{"compound": "triclinic H3S2", "space_group": "P1, triclinic", "method": "r2SCAN+rVV10", "m_e* (DOS) [m_0]": 1.6, "effective DOS N_c (T = 300 K) [cm⁻³]": 4.9e+19, "energy separation between the two lowest conduction bands [eV]": 0.96, "hole effective mass m_p* [m_0]": 3.9, "hole density-of-states effective mass [m_0]": 7.5, "hole effective density of states (Nv) at 300 K [cm⁻³]": 5.2e+20}